First-principles data

According to GGA-PBEsol, MoZn₃ [P4/mmm] (on the lattice of TaZn3) has a density of states within about 0.2 eV of the Fermi level of 0.787 states/eV per atom, a mean Fermi velocity of 3.538 10⁵ m/s, a Drude plasma energy (in the basal plane) of 5.130 eV, a resistivity times mean free path, ρλ (mean over directions) of 9.194 10⁻¹⁶ Ω m², a resistivity times mean free path, ρλ (in the basal plane) of 9.194 10⁻¹⁶ Ω m² and a resistivity times mean free path, ρλ (along c) of 9.195 10⁻¹⁶ Ω m².